Simulation summary

r²SCAN predicts that Ho4Zr3O12 in P-1 has an effective mass of electrons at an angle of 12° to [011] of 1.2 mₑ, an effective mass of electrons at an angle of 17° to [01−1] of 1.5 mₑ and an electron effective mass along a direction 17° from [100] of 6.1 mₑ. r²SCAN+rVV10 predicts that TlInCl4 in I41/amd has an ab-plane effective electron mass of 0.65 mₑ and an electron m* (∥ c) of 7.9 mₑ. r²SCAN+U predicts that ScCr3O9 in Cc has an electron effective mass along a direction 2° from [100] of 4.4 mₑ, an electron effective mass along b of 6.9 mₑ and a conduction-band effective mass at 2° from the normal to the (001) plane of 25 mₑ. r²SCAN+rVV10 predicts that KNaPdCl6 in P312 has an ab-plane effective electron mass of 7.5 mₑ and an electron m* (∥ c) of 4.2 mₑ. r²SCAN+rVV10 gives Li2C6H4O8S2·2H2O in P-1 an electron effective mass along a direction 3° from [100] of 3.2 mₑ and an electron effective mass at 5° from the normal to the ac plane of 7.5 mₑ. r²SCAN+rVV10 gives Rb2KAg3As2 in R-3m an ab-plane effective electron mass of 0.24 mₑ and an electron m* (∥ c) of 2.1 mₑ. r²SCAN+U predicts that Mn3Fe3(PO4)4 in P21 has an electron effective mass along a direction 18° from [100] of 0.54 mₑ, a conduction-band effective mass at 18° from the normal to the (001) plane of 0.65 mₑ and an electron effective mass along b of 0.88 mₑ. r²SCAN+U gives CrF3 in Pnma an electron effective mass along b of 1.6 mₑ, an electron m* (∥ a) of 1.7 mₑ and an electron m* (∥ c) of 1.9 mₑ. r²SCAN gives La2YScS6 in P21/c an electron effective mass along b of 0.97 mₑ, a conduction-band effective mass at 7° from the normal to the (001) plane of 1.6 mₑ and an electron effective mass along a direction 7° from [100] of 3.1 mₑ. r²SCAN+rVV10 gives K2USb2Se6 in C2/m an electron effective mass along a direction 4° from [100] of 15 mₑ and an electron effective mass along b of 18 mₑ. r²SCAN+rVV10 predicts that RbCaCdBr5 in C2/c has an effective mass of electrons at an angle of 15° to [10−1] of 0.49 mₑ and a conduction-band effective mass normal to that direction of 0.42 mₑ. r²SCAN gives RbBi3O4I2 in Amm2 an electron m* (∥ a) of 0.35 mₑ, an electron effective mass along b of 0.37 mₑ and an electron m* (∥ c) of 6.1 mₑ. r²SCAN+rVV10 predicts that AgBiSBr2 in Cmcm has an electron m* (∥ a) of 0.18 mₑ, an electron m* (∥ c) of 0.32 mₑ and an electron effective mass along b of 3.1 mₑ. r²SCAN gives TaSbO4 in Cmc21 an electron m* (∥ a) of 0.86 mₑ, an electron m* (∥ c) of 1.8 mₑ and an electron effective mass along b of 5.4 mₑ. r²SCAN predicts that Cs2SnGe3O9 in P63/m has an ab-plane effective electron mass of 0.42 mₑ and an electron m* (∥ c) of 0.34 mₑ. r²SCAN+rVV10 gives SbOF3 in P-1 an electron effective mass m_e* at 16° from c of 0.57 mₑ, an effective mass of electrons at an angle of 10° to the crystallographic b axis of 0.67 mₑ and an effective mass of electrons normal to the (100) plane of 1.0 mₑ.